DFT results

According to PBEsol, ZrCu4Zn [F-43m] has a density of states within about 0.4 eV of the Fermi level of 0.364 states/eV per atom. According to r2SCAN, a zinc atom occupying a copper lattice site (ZnCu) (site 1 of 3) in AgCu3Al6 [P3m1, No. 156] (1 in 12) has a density of states within about 0.4 eV of the Fermi level of 0.258 states/eV per atom. At the mBEEF level, a neutral cadmium-site vacancy (VCd) (site 2 of 2) in Mg3Cd3Zn2Se8 [P-4, No. 81] (32-atom cell) shows a calculated widest gap near the Fermi level of 1.772 eV and a calculated gap between filled and empty levels of 0.000 eV. According to WC, La2ZrTiSi2 [P-4m2, No. 115] (remark: doubtful: it includes the strain energy of another functional's geometry) has an energy of mixing from LaZrSi and LaTiSi in the P4/nmm structure of 6.465 meV/atom. At the r2SCAN level, the (11-20) surface of ZrTi3C2S2 [P3m1] (8.1 Å film) shows a work function of 3.61 eV. At the SCAN level, Pd4Bi4TeSe3 [R3, No. 146] (remark: doubtful: it includes the strain energy of another functional's geometry) shows an energy of mixing from PdBiSe and PdBiTe in the P213 structure of 7.361 meV/atom. At the r²SCAN+SOC level, a (0001)-oriented surface of Ag6Al [R-3, No. 148] (9.3 Å film) (remark: doubtful: it includes the strain energy of another functional's geometry) shows a surface energy of 0.95 J/m2. According to HSE06, a neutral In vacancy (site 5 of 5) in In5GaPSb5 [Cm] (36-atom cell) has a calculated gap between filled and empty levels of 0.000 eV. At the LDA level, a neutral C interstitial in ScCu2Zn10 [P-1] (26-atom cell, from the pure elements) (remark: doubtful: it includes the strain energy of another functional's geometry) shows a defect formation energy of 1.84 eV. According to r2SCAN, Mg2LaPt [Cmcm, No. 63] has a lattice constant a of 4.307 Å, a lattice constant b of 10.48 Å and a lattice constant c of 8.315 Å. According to TM, a neutral palladium-site vacancy (VPd) (next to 4 As) in Zr3Pd3NiAs4 [Pm, No. 6] (33-atom cell) has a density of states within about 0.4 eV of the Fermi level of 0.317 states/eV per atom. At the MACE-MPA-0 (machine-learned potential) level, FeSn4 [P4/mcc, No. 124] shows a lowest optical phonon at the zone centre (negative if imaginary) of 15.29 cm⁻¹. According to PBEsol, a (100)-oriented surface of Fe4CoPt3 [I4/mmm, No. 139] (9.4 Å film) has a net moment of 1.77 μB/atom. According to r2SCAN, a bismuth atom occupying a germanium lattice site (BiGe) (site 2 of 3) in Ge2Si [C2221, No. 20] (1 in 32) has a substitution energy of 1.43 eV. According to r²SCAN+rVV10, a neutral Cu-on-S antisite (next to 3 Cr and 1 Cu) in CuGaCr4S8 [F-43m] (28-atom cell, from the pure elements) (remark: not the ground state; doubtful: it includes the strain energy of another functional's geometry) has a defect formation energy of 4.12 eV. According to LDA, a (10-10)-oriented surface of Y3ZnAl2 [P-3m1, No. 164] (4.4 Å film) has a density of states within about 0.2 eV of the Fermi level of 0.919 states/eV per atom. According to PBEsol, a neutral praseodymium antisite on the cadmium site (PrCd) in PrNi4Cd [F-43m, No. 216] (24-atom cell) has a mean outward shift of the defect site's first shell of neighbours of 0.009 Å and a largest shift of a host atom of 0.073 Å. According to HSE06, Ca3ZnTa4N4O8 [P-42m, No. 111] has a density of 7.611 g/cm³, a mean distance to the nearest neighbour of 2.093 Å, a lattice constant a of 5.422 Å, a lattice constant c of 8.116 Å, a mean distance from Ca to its 8 nearest neighbours of 2.579 Å and a mean distance from Zn to its 8 nearest neighbours of 2.544 Å. According to HSE12, NbW2Mo5 [I4/mmm, No. 139] has a density of states within about 0.4 eV of the Fermi level of 0.356 states/eV per atom. At the PBEsol level, a (110)-oriented surface of PtNi2CuAl4 [P4mm, No. 99] (10.3 Å film) shows a work function of 4.78 eV. At the BLYP level, Zr3O2 [R-3c, No. 167] shows a density of states within about 0.4 eV of the Fermi level of 0.321 states/eV per atom. At the HSE06 level, a neutral zirconium-site vacancy (VZr) (6-fold site) in Zr4AuN3 [P63/mmc, No. 194] (48-atom cell) shows a density of states within about 0.4 eV of the Fermi level of 0.327 states/eV per atom. At the PBEsol level, a neutral Sb-on-Ni antisite (next to 8 Ni and 4 Sb) in Ni6InSb [P4/mmm] (32-atom cell, from the pure elements) shows a defect formation energy of 2.79 eV. According to LDA+U, Cs2CuMnI3Cl3 [Fmm2, No. 42] (remark: doubtful: the gap is so narrow that the bands may be crossed or inverted) has a calculated band gap of 0.13 eV. At the mBEEF level, a (010)-oriented surface of YbNiC2 [Amm2, No. 38] (4.5 Å film) (remark: doubtful: it includes the strain energy of another functional's geometry) shows a surface energy of 1.87 J/m2. At the r²SCAN+D3(BJ) level, a neutral aluminum antisite on the antimony site (AlSb) in Ga3AlAs2Sb2 [C2, No. 5] (48-atom cell, from the pure elements) (remark: doubtful: it includes the strain energy of another functional's geometry) shows a defect formation energy of 2.21 eV. At the RPA@r²SCAN level, Cd2SiGeO6 [R3, No. 146] shows an energy of mixing from CdSiO3 and CdGeO3 in the R-3 structure of 1.379 meV/atom. According to PBEsol, MnRh6Cd4In [Amm2, No. 38] has a volume of 15.6 Å³/atom. According to HSE06, a mercury atom occupying a gold lattice site (HgAu) in YRhAuAg [Pmmm, No. 47] (1 in 8) has a substitution energy of 0.97 eV. According to HSE06, Ni2VS4 [Imma] (remark: doubtful) has a largest spin moment on one atom of 1.621 μB. At the PBEsol level, a neutral arsenic-site vacancy (VAs) in ZrRhAs [F-43m, No. 216] (24-atom cell) shows a calculated widest gap near the Fermi level of 0.395 eV and a calculated gap between filled and empty levels of 0.000 eV. At the PBEsol level, a nickel atom occupying a copper lattice site (NiCu) (next to 4 Cu and 8 Rh) in Rh4Cu5 [I4/mmm, No. 139] (1 in 15) shows a density of states within about 0.4 eV of the Fermi level of 1.142 states/eV per atom.